Simulation summary

LiNi₂Si (Fm3̄m); DFT-PBEsol (remark: not checked against measurements); ballistic-limit conductance per cross-sectional area, current crossing the (001) plane 1.16 ×10¹⁵ S/m²; ballistic-limit conductance per cross-sectional area, current crossing the (110) plane 1.20 ×10¹⁵ S/m²; ballistic-limit conductance per cross-sectional area, current crossing the (111) plane 1.24 ×10¹⁵ S/m²; average Sharvin conductance per unit area over all plane orientations 1.20 ×10¹⁵ S/m²
Ta (Im3̄m), interstitial fluorine (Fᵢ); r2SCAN + defect scattering theory; specific residual resistivity (dilute limit) 5.33 μΩ cm per at.%
aqueous GeH(GeH₃)₂-H + OH⁻ reaction (Ge–H scission in a cluster model of Ge), 1 further explicit water, etchant at 1 mol/L, direct path with no adduct; PBE0-D3(BJ)/SMD//B3LYP-D4 (remark: this method missed its lab check; with so few waters the separated reactants lie too high, so the etchant seems too reactive; ωB97M-V's barriers for Ge and SiGe are far above those from measured etch rates); effective activation Gibbs energy at 25 °C (maximum rise above the lowest preceding minimum, reactants included) 101.2 kJ/mol; decadic logarithm of the Eyring–Polanyi rate per bond in s⁻¹ at 25 °C with etchant at 1 mol dm⁻³ -4.9
isolated neutral Ca–Cs diatomic system, ΔE = E_pair − ΣE_atom, lowest electronic state identified; scalar-relativistic CCSD(T) (remark: not checked against measurements); interatomic potential at 0.9 Å 285.9 eV; interatomic potential at 1 Å 199.7 eV; interatomic potential at 1.1 Å 138.7 eV; interatomic potential at 1.2 Å 97.66 eV; interatomic potential at 1.3 Å 70.68 eV; interatomic potential at 1.4 Å 51.97 eV
bare W(110), pentakis(dimethylamido)tantalum adsorbed on a full inhibitor layer of butanethiol (bound by BuSH → C4H9* + S* + ½ H2; 2.7 per nm²), less one molecule per cell,, 1.48 nm² cell; transition-state theory on r2SCAN+rVV10 (remark: not checked against measurements; the inhibitors move aside, over an unknown barrier; with estimated vibrations); Arrhenius activation energy of molecular desorption at 250 °C 1.12 eV; log10 of the frequency factor for molecular desorption in s⁻¹ at 250 °C 19.6; lg(k_des/s⁻¹), molecular desorption, T = 150 °C 6.3; lg(k_des/s⁻¹), molecular desorption, T = 250 °C 8.9; lg(k_des/s⁻¹), molecular desorption, T = 350 °C 10.6
amorphous Al2O3 with 7.2 OH per nm², reaction GaMe3 → GaMe2* + Me* (GaMe3 = trimethylgallium), 1.11 nm² cell, gas at 10 Pa; transition-state theory on r2SCAN+rVV10 (remark: this method missed its lab check on sticking probabilities; includes a surface proton's move; one patch of a glass that a learned potential made; other bonds change too; the slab has a lower form; with estimated vibrations); base-10 logarithm of the Arrhenius A factor for reaction from the adsorbed precursor state in s⁻¹ at 250 °C 12.9; log10 of the rate constant from the adsorbed state in s⁻¹ at 250 °C -2.2
Cu (Fm3̄m), unsupported 1.86-nm-thick nanosheet with (111) faces, made, 9 atomic layers thick, top surface covered by an ordered fluorine overlayer at 9 atoms nm⁻²; DFT (r2SCAN) (remark: not checked against measurements); fluorine adsorption energy ΔE_ads per adatom (referenced to ½ F₂, negative if favorable, without zero-point correction) -2.95 eV
SiO₂(101) (α-cristobalite, 4.9 single silanols/nm²), band of the C-C stretch of CH3 bonded to C (mixed with the rock of CH3 bonded to C; bend of CH bonded to two C and Ru; one mode per cell) at the reacting site after the step O-H* + Ru(EtCp)(dmpd) → O-Ru(EtCp)* + Hdmpd (dmpd = 2,4-dimethylpentadienyl), supercell cross-section 1.6 nm²; rev-vdW-DF2 (remark: not checked against measurements; the product may have lower forms); IR intensity per cell from the dynamic dipole normal to the surface 0.2 km/mol
RuAl (Pm3̄m), S at a vacancy trap on the Al sublattice, 8 Ru and 6 Al around the sulfur atom; DFT (r2SCAN); nearest S–Ru separation 2.47 Å; nearest S–Al separation 3.10 Å; distance from S to the nearest ideal Al lattice site (vacant) 0.00 Å
the gas-phase reaction GaH2(OEt) → GaH3 + MeCHO; transition-state theory on r2SCAN-D4//PBE0-D3(BJ) (remark: not checked against measurements; the saddle lies below the separated products); log10 of the first-order rate coefficient at the high-pressure limit, in s⁻¹, at 200 °C 0.8; log10 of the first-order rate coefficient at the high-pressure limit, in s⁻¹, at 300 °C 3.0; log10 of the first-order rate coefficient at the high-pressure limit, in s⁻¹, at 400 °C 4.5
uncovered monoclinic HfO₂ (1̄11), reaction Hf* + WF6(g) → [1 W in Hf's place, with 2 F adsorbed]* + HfF4(g) at a top Hf atom (originally bonded to 6 O), 1.31 nm^2 surface supercell; HSE06-D3(BJ)//r2SCAN+rVV10 (remark: not checked against measurements); reaction energy of the conversion -1.64 eV
dissociation of adsorbed SiH₂I into SiH₂* and I* on Si-terminated t-MoSi₂(112) (tetragonal); rev-vdW-DF2 (remark: this method missed its lab check); forward barrier E_a,fwd, referenced to the adsorbed reactant 0.36 eV
CaNi2Si (P63/mmc); LAK (remark: not checked against measurements); ballistic-limit conductance per cross-sectional area, current crossing the (0001) plane 0.332 ×10¹⁵ S/m²; ballistic-limit conductance per cross-sectional area, current crossing the (101̄0) plane 0.887 ×10¹⁵ S/m²; ballistic-limit conductance per cross-sectional area, current crossing the (112̄0) plane 0.880 ×10¹⁵ S/m²; ballistic-limit conductance per cross-sectional area, current crossing the (101̄1) plane 0.846 ×10¹⁵ S/m²; average Sharvin conductance per unit area over all plane orientations 0.735 ×10¹⁵ S/m²
CdTe (F4̄3m), anti-phase boundary on the (110) plane, at +2% equibiaxial in-plane strain, after lateral sliding from ideal registry; DFT (r2SCAN); excess volume per unit fault area, ΔV/A 0.156 Å
a-InGaZnO (In:Ga:Zn = 1:3:2), H that isn't a hydroxyl's at an O vacancy holding one H (charge 0; with one electron trapped on metals); DFT (r2SCAN) (remark: not checked against measurements; a learned potential made the glass; such forms are almost never the stable ones; some sites may ionize in a larger cell); mean value of the isotropic ¹H hyperfine parameter over 18 sites 78 MHz; isotropic part of the hydrogen-1 hyperfine tensor (lowest of 18 sites) 1 MHz; ¹H isotropic hyperfine parameter (upper end of the range over 18 sites) 234 MHz; standard deviation (1σ) of the ¹H isotropic hyperfine coupling constant over 18 sites 75 MHz; isotropic ¹H hyperfine coupling (mean over the 3 sites where it's bonded to 1 Ga) 54 MHz; isotropic ¹H hyperfine coupling (mean over the 5 sites where it's bonded to 2 Ga) 49 MHz
hole-induced peroxide defect (self-trapped holes, net charge +2) in amorphous In-Ga-Zn oxide of atomic ratio In:Ga:Zn = 4:2:3, within a few Å of a VBM O site, initial bond lengths: O–Zn 1.91 Å, O–In 2.11 and 2.12 Å; HISS (remark: a learned potential made the glass; not checked against measurements, and a related check on crystals missed; one site in one model); (0/2+) level's depth below the conduction band minimum 2.02 eV; (0/2+) level relative to the valence band maximum 1.13 eV